compound, symmetry, case, method, remark, E_form [eV]
Na2SO3, P-3, "neutral Na vacancy (site 1 of 3), 36-atom cell, from the pure elements", GGA-PBEsol, -, 3.50
tetragonal La2AgAl7, P-4m2, "neutral native aluminum interstitial, 30-atom cell, μ_i = μ_i(pure element)", r²SCAN, -, 2.82
tetragonal ScZr2Al, P4/mmm, "neutral nitrogen at an interstitial site, 32-atom cell, μ_i = μ_i(pure element)", GGA-PBEsol, -, -3.61
Ti5Ga2N3, R-3m, "neutral Ti vacancy (site 3 of 3), 40-atom cell, from the pure elements", r2SCAN+SOC, doubtful: it includes the strain energy of another functional's geometry, 3.00